First-principles data

baddeleyite-type HfO$_{2}$, Li interstitial next to Y on the Hf site, charge +1, spin 1/2, about C1 symmetry, nucleus: O with 2 Hf at 2.01 to 2.09 Å and 1 Y at 2.16 Å, 2.9 Å from the atom with the most spin; r2SCAN on HSE06 geometries (remark: a lower, rearranged state exists; in a test radical the isotropic part was over 25% off the all-electron value); ¹⁷O Fermi contact term: -6.89 MHz; anisotropic ¹⁷O hyperfine coupling constant b (A∥ = a + 2b): -6.91 MHz
α-cristobalite SiO2(101) with 4.9 single silanols per nm², band of the umbrella of CH3 bonded to Si (3 modes per cell) at the reacting site before the step O-SiMe3* + AlMe3 → O-AlMe2* + SiMe4 (earlier: SiMe3(NMe2) binds at O-H and loses NMe2 as HNMe2), 1.6 nm² cell; rev-vdW-DF2 (remark: not checked against measurements); infrared intensity I$_{⊥}$ (per cell, field perpendicular to the surface plane): 17 km/mol